Formula, Symmetry, Method, Electronic density of states near the Fermi level (within about 0.4 eV) [states/eV per atom]
ZrAgGa, Amm2, LDA, 0.640